[LDA] magnesium zinc oxide MgZn3O4 (Cm, monoclinic), Cm ordering: total energy with respect to the Pm configuration with 38% unlike-atom pairs = -0.730 meV per atom